Calculated properties

Task: estimate the PBE0 result for a vacancy of Hf next to interstitial Li in monoclinic HfO2 [P21/c] (remark: the host may rearrange around v_Hf–Li_i(+1); the host may rearrange around v_Hf–Li_i(0)).
Answer: metastable (+/0) level relative to the valence band maximum 1.90 eV

Task: estimate the r²SCAN result for As on Si's site next to a vacancy of Si in alpha-quartz SiO2 [P3221] (remark: As_Si–v_Si(-1) has rearranged away from the named sites; the host may rearrange around As_Si–v_Si(-1)).
Answer: metastable (-/2-) level relative to the valence band maximum 4.09 eV

Q: What does HSE06 give for Al on Hf's site next to Ga on Hf's site in HfZrO4 [Pc] (an ordered alloy) (remark: some electrons of Al_Hf–Ga_Hf(-4) may be the host's own; Al_Hf–Ga_Hf(-4) may not be converged)?
A: The metastable (3-/4-) level relative to the valence band maximum is 4.90 eV and the metastable (3-/4-) level's depth below the conduction band minimum is 0.68 eV.

Q: What does r²SCAN give for V_{O}–Sb_{Ge} in tetragonal germanium(IV) oxide?
A: The metastable (3+/2+) level relative to the valence band maximum is 0.26 eV and the metastable (2+/+) level relative to the valence band maximum is 0.30 eV.

Q: What does r²SCAN give for V_{O}–V_{Hf} in zircon-type hafnium(IV) silicate?
A: The metastable (+/0) level relative to the valence band maximum is 0.36 eV, the metastable (0/-) level relative to the valence band maximum is 0.72 eV and the metastable (-/2-) level relative to the valence band maximum is 0.87 eV.

Q: What does HSE06 give for Ti on Zr's site next to a vacancy of Zr in monoclinic ZrO2 [P21/c] (remark: Ti_Zr–v_Zr can rearrange into a lower defect)?
A: The metastable (3-/4-) level relative to the valence band maximum is 1.70 eV and the metastable (3-/4-) level's depth below the conduction band minimum is 3.51 eV.

Q: What does HSE06 give for Ge on Si's site next to Si on N's site in β-Si3N4 [P63/m] (remark: Ge_Si–Si_N(+1) can rearrange into a lower defect; the host may rearrange around Ge_Si–Si_N(+1); Ge_Si–Si_N(0) can rearrange into a lower defect; Ge_Si–Si_N can rearrange into a lower defect)?
A: The metastable (+/0) level relative to the valence band maximum is 2.56 eV and the metastable (+/0) level's depth below the conduction band minimum is 3.21 eV.

Q: What does r²SCAN give for interstitial H next to interstitial H in Cu2O [Pn-3m]?
A: The metastable (0/-) level relative to the valence band maximum is 0.75 eV.